First-principles data

Formula & Symmetry & Case & Functional & Remark & Result \\
\hline
Cu substituting for Al at the coincidence interface of RuAl(110) with O-terminated α-quartz SiO2(0001) & - & one solute atom per 1.26 nm², matched at 10:6 surface cells, rotated by 0°, SiO2 strained by 1.1% and -1% & RPBE & not checked against measurements; an idealized interface, with no sites tried inside the SiO2; the partner has distorted; the host has moments that may be an artifact; the interface was relaxed in a higher electronic state & minimum segregation energy over all sites, relative to a substitutional site in bulk RuAl (negative if bound) -0.78 eV \\
rutile SnO2 & P42/mnm & vanadium (V, which isn't a vacancy) on Sn's site, charge 0, spin 1/2, about D2h symmetry, nucleus: Sn with 6 O at 2.05 to 2.10 Å, 3.69 Å from the atom with the most spin, mean of 4 alike & PBEsol on HSE06 geometries & the isotropic part lacks core polarization & a_iso(¹¹⁹Sn) -154 MHz; ¹¹⁹Sn dipolar hyperfine coupling T (A∥ = a_iso + 2T) -0.43 MHz \\
amorphous Al2O3 on amorphous InGa3Zn2O8 & - & added Al atom (bonded to 4 O at 1.77 to 1.85 Å; 2.1 Å into the amorphous InGa3Zn2O8 from the interface) at Al on Ga's site (charge 0; 2.1 Å into the amorphous InGa3Zn2O8 from the interface) in a stack & HSE06 ΔSCF & atoms' shifts narrowly missed their lab check; one small model of the interface; the frozen core made Al's shifts 12% off in test molecules; includes this model's interface dipole & Al 2p core-level shift with respect to the mean binding energy in the interior of a-Al2O3 without the defect 0.24 eV \\
the gas-phase ligand exchange RuCl4 + SiH2Cl2 → RuHCl3 + SiHCl3 & - & - & ωB97X-D3(BJ) & - & interatomic distance R(Si-Cl) of the newly created bond in the second product 2.03 Å; MBO of the newly formed Si–Cl bond in product 2 1.22; Hirshfeld atomic charge of Si in the second reaction product 0.35 e \\
Co adatom on Rh(110) & - & - & transition-state theory on r²SCAN+rVV10 with PBEsol's prefactor & this method missed its lab check on barriers; the slab's magnetism may be an artefact; the prefactor is assumed, and may be tenfold off & exchange frequency per pathway with a surface atom at 25 °C 180 s⁻¹; exchange frequency per pathway with a surface atom at 100 °C 19000 s⁻¹; exchange frequency per pathway with a surface atom at 250 °C 3.9e+06 s⁻¹; exchange frequency per pathway with a surface atom at 400 °C 7.4e+07 s⁻¹ \\
HfO2 in the polar orthorhombic Pca2_1 structure with Sr replacing 3.12% of the cations and O vacancies on 1.56% (compensating) and 1.56% (uncompensated) of the O sites & - & relaxed lattice parameters and positions (zero stress), one Hf31SrO62 SQS, no configurational averaging & r2SCAN & not checked against measurements & a-axis lattice constant 5.254 Å; b-axis lattice parameter 5.031 Å; c-axis lattice constant 5.076 Å \\
amorphous mixed oxide of indium, gallium and zinc in the atomic proportions 4:1:1 & - & Zn atom (bonded to 4 O; 3.56 Å from the defect) at an O vacancy (charge 0; the missing O was bonded to 2 In, 1 Ga and 1 Zn; nearest metals Zn at 1.7 Å, Ga at 1.7 Å, In at 2.4 Å, In at 2.4 Å and Ga at 3.3 Å) & r2SCAN & such values missed their lab check; a learned potential made the glass & ⁶⁷Zn NQCC (C_Q) -14.2 MHz; ηQ 0.56 \\
CoCp2 adsorbed on α-cristobalite SiO2(101) with 4.9 F per nm² & - & molecular adsorbate, areal density 0.61 nm⁻² & RPBE-D3//r²SCAN+rVV10 & not checked against measurements & adsorption energy, negative when adsorption is favourable -0.39 eV \\
a single Sn adatom at a close-packed step of Cu(100) & - & - & r²SCAN+rVV10 & this method missed its lab check on barriers & upper-terrace diffusion barrier (hopping) 0.485 eV; diffusion barrier for hopping along the lower step edge 0.229 eV; activation energy for hopping down over the step edge, starting at the upper edge 0.896 eV; saddle-point energy for hopping down the step relative to the terrace-diffusion saddle point 0.426 eV; step-descent barrier by exchange, from the upper step edge 0.462 eV; ESB for descent by exchange (descent transition state relative to terrace transition state) -0.008 eV \\
the aqueous equilibrium [Sn(C3H2O4)(OH)2(H2O)2] ⇌ [Sn(C3H2O4)(OH)3(H2O)]⁻ + H⁺ & - & ligand, in any protonation state: malonate & r²SCAN-D4/SMD//B3LYP-D4 with 12 explicit outer waters & the same calculation in ωB97M-V/SMD missed its lab check; the method's mean absolute error on like measurements is 2.6 log units & dissociation constant (pKa, 25 °C) 3.4 \\
clean MgO(100) & - & one impact of a neutral 25 eV Ar atom, incident along the normal, aimed at a point 0.1 Å from the middle of the widest gap between the top atoms, on a line that passes 1.40 Å from O at the top and 1.45 Å from Mg at the top, slab at 0 K, at the moment of the greatest force on the projectile & r²SCAN molecular dynamics & the total energy wasn't well conserved; one trajectory, not a mean & kinetic energy of the projectile 10.55 eV \\
substitutional C on the Si site near the SiO2/4H-SiC(1-100) interface & - & 0.3 Å from interface 2 inside the 4H-SiC, coordinated by 3 C and 1 O & TASK & one site in one model; one charge is only metastable; the same calculation in HSE06 missed its lab check & Fermi level above the 4H-SiC VBM at which charge states 0 and -2 have equal formation energy 3.09 eV; Fermi level above the 4H-SiC VBM at which charge states -1 and -2 have equal formation energy 3.24 eV \\
Sn at the Ru/TiN coincidence phase boundary, (0001) plane of Ru against the N-terminated (111) plane of TiN & - & most stable solute position, Γ = 1/1.01 atoms/nm², 16:13 interface supercell, twisted by 13.9°, TiN lattice strained 0.3% and 0.3% & r2SCAN & an idealized interface, with no sites tried inside the TiN & nearest Ru neighbor distance of the Sn solute 2.73 Å; nearest N neighbor distance of the Sn solute 3.57 Å; Bader charge of the Sn solute 0.59 e; site volume of the Sn solute from Voronoi tessellation 14.9 Å3 \\
bare AlN(10-10) & - & ordered monolayer of the carboxylic acid C9H18O2 (R-COOH → RCOO* + H*, R = octyl, H* on a surface anion), 4.32 molecules per nm², 2 per cell & rev-vdW-DF2 & not checked against measurements & per-molecule reaction energy ΔEr (from the uncoated surface and gaseous reactant, ΔEr < 0 favorable) -4.54 eV; SAM formation energy per area vs the unfunctionalized surface and gas-phase precursor (favorable when negative) -19.6 eV/nm² \\
tungsten disilicide (WSi2) & I4/mmm & vanadium diffusing interstitially & r2SCAN & not checked against measurements; may not be converged with the cell's size & dissolution energy of V at the rate-limiting saddle point (reference: bulk vanadium) 7.52 eV \\
GaN(10-10) with every surface Ga capped by one NH2 and every surface N by one H & - & reaction N-H* + Ti(NMe2)4 → N-Ti(NMe2)3* + HNMe2 (first ligand exchange), 0.99 nm² supercell & HSE06-D3(BJ)//r²SCAN+rVV10 & - & slab LUMO energy relative to vacuum after the reaction step (any gaseous product removed) -1.97 eV \\
indium phosphide (InP) & F-43m & Ni_In at the In core of the Lomer edge dislocation, Burgers vector 1/2⟨110⟩, line along ⟨110⟩, glide plane (001), core structure: 5/7 ring, one defect per 16.7 Å of line & r2SCAN & this method missed its lab check in Si; may be much too strong, as the cell's other dislocations add to the shear; the crystal between the cell's cores is strongly sheared & binding energy to the dislocation in charge state 0 (positive = attractive) 0.67 eV \\
amorphous Ga-Zn oxide (Ga:Zn = 5:1) & - & Ga atom (bonded to 4 O; 3.07 Å from the defect) at an O vacancy with one H 2.2 Å away (charge -1; as H on metal; the missing O was bonded to 2 Ga and 1 Zn; the metals nearest to the vacant site are Ga at 1.4 Å, Ga at 1.6 Å, Zn at 2.4 Å, Ga at 2.7 Å and Zn at 3.1 Å) & r2SCAN & not checked against measurements; a learned potential made the glass; metals trap two of the electrons; without the cell's charged background, about 0.2 eV higher per unit of positive charge; with the core hole its sign may differ & Ga 1s binding energy shift in the initial-state approximation, relative to the Ga mean in the pristine film 0.27 eV; initial-state ΔBE(Ga 1s) vs. the same atom without the defect -0.10 eV \\
one Ga atom on free-standing monolayer 1H-MoTe2 with O in place of one Te of the upper face & - & - & RPBE on r²SCAN+rVV10 geometries & the same calculation in r2SCAN+rVV10 missed its lab check & adsorption energy at the most stable site, relative to the isolated atom (positive = bound) 1.27 eV; penetration transition-state energy vs. free atom 1.24 eV; energy of the most strongly bound site measured from the adatom state on the pristine sheet -0.51 eV; energy of the penetration transition state referenced to the adatom on the pristine sheet 2.00 eV \\
baddeleyite (zirconium dioxide) & - & Au replacing Zr (Au(Zr)), charge 0, spin 1/2, about C1 symmetry, nucleus: O with 1 Au at 1.98 Å and 2 Zr at 2.11 to 2.16 Å, 2.78 Å from the atom with the most spin & PBEsol on HSE06 geometries & this charge is never the stable one & Fermi contact hyperfine coupling a_iso of ¹⁷O -4.41 MHz; uniaxial hyperfine constant b of the oxygen-17 nucleus (A∥ = a + 2b) -3.83 MHz; ¹⁷O CQ -7.05 MHz; Voronoi atomic spin population ρ 0.022 electrons \\
formation of SeBr(GeH3) and GeH2Br(OH) from Br2 and Se(GeH3)(GeH2OH) in aqueous solution & - & undissociated solutes at 1 mol L⁻¹ in pure water, no explicit solvent molecules & LC-ωPBE-D3(BJ)/SMD//B3LYP-D4 & checked against only a few measurements & ΔrG(25 °C) -98.5 kJ/mol \\
the reaction Ir(acac)(CO)* → Ir(acac)* + CO* on Ir(100) & - & acac: acetylacetonate & harmonic transition-state theory on rev-vdW-DF2 & this method missed its lab check on barriers & log10 k_fwd (s⁻¹) at 200 °C 9.3; log10 k_fwd (s⁻¹) at 300 °C 9.9; log10 k_fwd (s⁻¹) at 400 °C 10.3; base-10 logarithm of the per-site reverse rate constant in s⁻¹ at 300 °C and unit coverages 8.0 \\
amorphous mixed oxide of indium, gallium and zinc in the atomic proportions 10:1:1 & - & In atom (bonded to 5 O; 3.65 Å from the defect) at an O vacancy with one H 3.3 Å away (charge -1; as H on metal; the missing O was bonded to 2 Ga and 1 Zn; the metals nearest to the vacant site are Ga at 1.6 Å, In at 2.0 Å, Ga at 2.2 Å, Zn at 3.3 Å and In at 3.7 Å) & r2SCAN & such values missed their lab check, which had only other elements; a learned potential made the glass; it may ionize in a larger cell; metals trap two of the electrons, and in HSE06 such forms are almost never as stable as charge +1; includes a lasting rearrangement of the glass & ¹¹⁵In quadrupole coupling C_Q (eQV_zz/h) 300 MHz; ηQ 0.63 \\
an extra Y atom in amorphous silicon oxycarbide with 9% C and no H & - & mean over cells' lowest sites & r2SCAN & not checked against measurements; the glass is a bond-switching model; a charge between them is left out, as it didn't stay on the guest & (+3/+1) CTL above the VBM 1.89 eV \\
interstitial H in amorphous In-Sn oxide (In:Sn = 5:1) & - & 155-atom sample no. 6 & r2SCAN & a learned potential made the glass; not checked against measurements; the RPA puts such levels lower in energy & E_CBM − ε(+1/-1) for the lowest-energy site at each q (hydride only at q = -1) -1.64 eV \\
Pt(111)/w-Al0.67Sc0.33N(0001)/Pt(111) capacitor in short circuit & - & 8 cation planes thick, ordered alloy with zigzag chains of the rarer cation, fcc Pt strained to fit the film, abrupt single-domain model, polarized from bottom to top, with one N vacancy in the layer of cation plane 3 from the bottom, one per 55 Å², neutral cell & RPBE on r²SCAN+rVV10 geometries & not checked against measurements & vacancy formation energy E_f (N2 reference at 0 K, no correction) 3.03 eV \\
hydroxylated α-Al2O3(0001), with 15.3 bridging OH per nm² & - & Al atom (in AlBr2; bonded to 2 Br, and to 3 O of the surface) of the adsorbed product of the step O-H* + AlBr3 → O-AlBr2* + HBr, coverage 0.73 per nm² & r²SCAN on r²SCAN+rVV10 geometries & the product may have lower forms & ground-state Bader charge of Al 2.44 e; Bader charge of Al with the core hole (hole charge included) 2.58 e; change in adsorbate Bader electron population from the ground state to the core-hole state (overestimates electron transfer) 0.34 \\
zinc-blende boron nitride & - & H–Si complex (H(i)–Si(B)), charge +1, spin 1/2, about C3v symmetry, nucleus: Si with 1 H at 1.63 Å and 4 N at 1.70 Å, part of the defect, 1.63 Å from the atom with the most spin & r²SCAN on HSE06 geometries & this charge is never the stable one; the isotropic part lacks core polarization & A_iso(²⁹Si) 14.5 MHz; axial spin-dipolar term b of the ²⁹Si A-tensor (A∥ = a_iso + 2b) -8.20 MHz \\
amorphous mixed oxide of indium, gallium and zinc in the atomic proportions 3:2:1 & - & Ga atom (with a share of the trapped electrons; neighbours O at 1.89, 1.93 and 1.93 Å; nearest metal Zn at 2.51 Å; 1.71 Å from the defect) at an O vacancy (charge 0; the missing O was bonded to 1 Ga and 3 Zn; nearest metals Zn at 1.6 Å, Ga at 1.7 Å, Zn at 2.3 Å, Zn at 2.5 Å and In at 3.2 Å) & HSE06 on r²SCAN geometries & such values missed their lab check; a learned potential made the glass & ⁷¹Ga quadrupolar coupling constant C_Q -16.4 MHz; ηQ 0.43 \\
free-standing (-111) slab of monoclinic (P21/c) Hf0.5Zr0.5O2 with 6 cation layers & - & Hf and Zr in alternate planes, 2×1 cell, bare, doped with 2 Y for Hf and 1 O vacancy per 88 Å² cell, dopants in the outermost cation layer & r²SCAN+rVV10 & not checked against measurements; the k-mesh can miss a band edge & IE (dopant-side face) 6.30 eV; ionization energy at the surface far from the dopants 6.84 eV; electron affinity (E_vac − EC), near-dopant face 2.35 eV; EEA at the face opposite the dopant side 2.89 eV; calculated bandgap (counting any surface states) 4.0 eV \\
4H-silicon carbide & - & C–C complex (C(i)–C(i)), overall spin moment 0 μB when the defect charge is +2, 1 μB when it is +1 & r2SCAN & such values missed their lab check & luminescence band width at 0 K for capture of an electron by the defect with charge +2 0.51 eV \\
the gas-phase protolysis BBr3 + CH3SH → BBr2SCH3 + HBr & - & - & transition-state theory with Eckart tunneling on CCSD(T)//ωB97X-D3(BJ) & the same calculation in ωB97M-V missed its lab check on rates; its basis overbinds saddles with such heavy atoms, so the barrier is probably too low & log₁₀ of the rate coefficient in cm³ molecule⁻¹ s⁻¹ at 100 °C in the high-pressure limit -21.2; log₁₀ of the rate coefficient in cm³ molecule⁻¹ s⁻¹ at 200 °C in the high-pressure limit -19.7; log₁₀ of the rate coefficient in cm³ molecule⁻¹ s⁻¹ at 300 °C in the high-pressure limit -18.7; log₁₀ of the rate coefficient in cm³ molecule⁻¹ s⁻¹ at 400 °C in the high-pressure limit -18.0 \\